Calculations on CHCO/Mo(110) with rev-vdW-DF2 yield a sum of net atomic Bader charges over the adsorbate of -1.35 e, a work function change upon adsorption at one adsorbate per 1.12 nm² of 0.08 eV and a maximum harmonic vibrational wavenumber of the adsorbate of 2955 1/cm.